{"formula": "In2Mg", "sg": "#155", "xc": "DFT (PBEsol)", "remark": "doubtful", "density of states within about 0.2 eV of the Fermi level [states/eV per atom]": 0.388}
{"formula": "La3ZnN3", "sg": "P4/mmm", "xc": "HSEsol", "density of states within about 0.2 eV of the Fermi level [states/eV per atom]": 0.325}
{"formula": "AlAu2Mg", "sg": "#225", "xc": "DFT (PBEsol)", "density of states within about 0.2 eV of the Fermi level [states/eV per atom]": 0.266, "mean Fermi velocity [10⁵ m/s]": 12.93, "Drude plasma energy (mean over directions) [eV]": 8.425, "resistivity times mean free path, ρλ (mean over directions) [10⁻¹⁶ Ω m²]": 9.105}
{"formula": "NiPtSe4", "sg": "#12", "case": "same cell size and shape as PtNiS4", "xc": "DFT-LDA", "density of states within about 0.2 eV of the Fermi level [states/eV per atom]": 0.434}
{"formula": "PdTa4", "sg": "#139", "xc": "BLYP", "density of states within about 0.2 eV of the Fermi level [states/eV per atom]": 1.048}
{"formula": "CrBa2O4", "sg": "#139", "xc": "r2SCAN meta-GGA", "density of states within about 0.2 eV of the Fermi level [states/eV per atom]": 0.495, "spin polarisation near the Fermi level [%]": 100, "shear modulus (Hill average) [GPa]": 40.66, "Young's modulus (Hill average) [GPa]": 106.5, "elastic constant C11 [GPa]": 122.2, "elastic constant C12 [GPa]": 91.58}
{"formula": "AlGa", "sg": "R-3m", "case": "on the lattice of MgGa", "xc": "DFT (PBEsol)", "density of states within about 0.2 eV of the Fermi level [states/eV per atom]": 0.411, "mean Fermi velocity [10⁵ m/s]": 13.62, "Drude plasma energy (mean over directions) [eV]": 11.34, "Drude plasma energy (in the basal plane) [eV]": 11.04, "Drude plasma energy (along c) [eV]": 11.92, "resistivity times mean free path, ρλ (mean over directions) [10⁻¹⁶ Ω m²]": 5.913}
{"formula": "SnZn2Hf3", "sg": "#123", "xc": "HSE06 hybrid DFT", "density of states within about 0.2 eV of the Fermi level [states/eV per atom]": 0.583}
{"formula": "VRuNi", "sg": "P-6m2", "xc": "HSE06 hybrid DFT", "density of states within about 0.2 eV of the Fermi level [states/eV per atom]": 0.562, "mean Fermi velocity [10⁵ m/s]": 4.597, "shear modulus (Hill average) [GPa]": 90.00, "Young's modulus (Hill average) [GPa]": 242.7, "elastic constant C11 [GPa]": 436.0, "elastic constant C12 [GPa]": 168.8}
{"formula": "A15 W", "case": "+2.4% biaxial strain in (110), no Poisson relaxation", "xc": "DFT (PBEsol)", "density of states within about 0.2 eV of the Fermi level [states/eV per atom]": 0.325, "energy relative to the unstrained cell [meV/atom]": 39.17, "mean in-plane stress, positive in tension [GPa]": 15.49}
{"formula": "TiVGe", "sg": "Ima2", "xc": "MS0", "density of states within about 0.2 eV of the Fermi level [states/eV per atom]": 0.754}
{"formula": "Mo8NbTa", "sg": "#65", "case": "+2% biaxial strain in (001), no Poisson relaxation", "xc": "BEEF-vdW", "remark": "doubtful", "density of states within about 0.2 eV of the Fermi level [states/eV per atom]": 0.520}
{"formula": "NbTa2C3", "sg": "#71", "xc": "rSCAN", "density of states within about 0.2 eV of the Fermi level [states/eV per atom]": 0.301}
{"formula": "Pt3SrSi2", "sg": "#191", "xc": "DFT (PBEsol)", "remark": "doubtful", "density of states within about 0.2 eV of the Fermi level [states/eV per atom]": 0.489}
{"formula": "AuHf", "sg": "#51", "xc": "DFT-LDA", "density of states within about 0.2 eV of the Fermi level [states/eV per atom]": 1.018, "mean Fermi velocity [10⁵ m/s]": 3.469}
{"formula": "NbMoCN", "sg": "R3m", "xc": "TM", "density of states within about 0.2 eV of the Fermi level [states/eV per atom]": 0.384, "mean Fermi velocity [10⁵ m/s]": 5.210}
{"formula": "Ge2S2SeTe", "sg": "#156", "case": "same cell size and shape as Sn2S2SeTe", "xc": "rMS-RPBEl", "density of states within about 0.2 eV of the Fermi level [states/eV per atom]": 0.656}
{"formula": "Ga2AlPd2Y", "sg": "#164", "case": "same cell size and shape as YPd2ZnGa2", "xc": "r²SCAN-L", "density of states within about 0.2 eV of the Fermi level [states/eV per atom]": 0.467}
{"formula": "InFe2B2", "sg": "#65", "xc": "r²SCAN+rVV10", "remark": "not the ground state", "density of states within about 0.2 eV of the Fermi level [states/eV per atom]": 0.271, "spin polarisation near the Fermi level [%]": -4.47, "largest spin moment on one atom [μB]": 1.592}
{"formula": "AuPd2", "sg": "#139", "xc": "LDA+SOC", "density of states within about 0.2 eV of the Fermi level [states/eV per atom]": 1.309, "mean Fermi velocity [10⁵ m/s]": 2.957}
{"formula": "Ga3PtLa", "sg": "#107", "xc": "r²SCAN+SOC", "density of states within about 0.2 eV of the Fermi level [states/eV per atom]": 0.419}
{"formula": "SrMn2P2", "sg": "P-3m1", "case": "on the lattice of CaMn2P2", "xc": "r2SCAN meta-GGA", "density of states within about 0.2 eV of the Fermi level [states/eV per atom]": 0.602, "spin polarisation near the Fermi level [%]": -21.76, "largest spin moment on one atom [μB]": 2.837}
{"formula": "AlGaCa2", "sg": "#63", "xc": "HSE06 hybrid DFT", "density of states within about 0.2 eV of the Fermi level [states/eV per atom]": 0.431}
{"formula": "RhTi4", "sg": "#166", "xc": "r2SCAN meta-GGA", "density of states within about 0.2 eV of the Fermi level [states/eV per atom]": 0.977, "Drude plasma energy (mean over directions) [eV]": 3.345, "Drude plasma energy (in the basal plane) [eV]": 3.474, "resistivity times mean free path, ρλ (mean over directions) [10⁻¹⁶ Ω m²]": 11.57, "resistivity times mean free path, ρλ (in the basal plane) [10⁻¹⁶ Ω m²]": 10.02, "resistivity times mean free path, ρλ (along c) [10⁻¹⁶ Ω m²]": 16.72}
{"formula": "MnOsAl", "sg": "P4/nmm", "case": "-2% uniaxial strain along [100]", "xc": "DFT (PBEsol)", "density of states within about 0.2 eV of the Fermi level [states/eV per atom]": 0.839, "energy relative to the unstrained cell [meV/atom]": 4.086, "uniaxial stress, positive in tension [GPa]": -1.049}
{"formula": "Pd3VSe4", "sg": "#215", "xc": "HSE06 hybrid DFT", "density of states within about 0.2 eV of the Fermi level [states/eV per atom]": 0.827, "elastic constant C11 [GPa]": 43.59, "elastic constant C12 [GPa]": 32.92, "elastic constant C44 [GPa]": -18.75}
{"formula": "GeSiCSn", "sg": "P3m1", "xc": "optB88-vdW", "density of states within about 0.2 eV of the Fermi level [states/eV per atom]": 0.053}
{"formula": "IrLa2Ca", "sg": "#160", "xc": "r²SCAN+SOC", "density of states within about 0.2 eV of the Fermi level [states/eV per atom]": 0.978, "mean Fermi velocity [10⁵ m/s]": 3.073}
{"formula": "WGe", "sg": "#129", "xc": "TPSS", "density of states within about 0.2 eV of the Fermi level [states/eV per atom]": 0.199, "mean Fermi velocity [10⁵ m/s]": 4.528}
{"formula": "Ba2FeAuN", "sg": "P4/mmm", "xc": "r2SCAN meta-GGA", "density of states within about 0.2 eV of the Fermi level [states/eV per atom]": 0.562, "spin polarisation near the Fermi level [%]": -26.67, "largest spin moment on one atom [μB]": 2.603}
{"formula": "PdMgSrGe2", "sg": "#119", "xc": "HSE06 hybrid DFT", "density of states within about 0.2 eV of the Fermi level [states/eV per atom]": 0.258}
{"formula": "Mn2IrSn", "sg": "F-43m", "xc": "r2SCAN meta-GGA", "remark": "not the ground state", "density of states within about 0.2 eV of the Fermi level [states/eV per atom]": 0.614, "mean Fermi velocity [10⁵ m/s]": 3.832, "spin polarisation near the Fermi level [%]": -43.03, "largest spin moment on one atom [μB]": 4.122}